compound; symmetry; system; method; remark; diffusion activation energy Q of Ti along [100] for net transport, not tracer diffusion, at 300 °C [eV]; log10 of the mass-transport (non-tracer) diffusion coefficient of Ti along the a axis in cm²/s at 100 °C; log10 of the mass-transport (non-tracer) diffusion coefficient of Ti along the a axis in cm²/s at 300 °C; log10 of the mass-transport (non-tracer) diffusion coefficient of Ti along the a axis in cm²/s at 400 °C
titanium disilicide; #63; at stoichiometry; RPBE + transition-state theory with r²SCAN vibrations; "the same calculation in r2SCAN missed its lab check on diffusion in compounds; leaves out a mechanism that could be faster; a lower path may exist"; 3.79; -50.5; -32.7; -27.7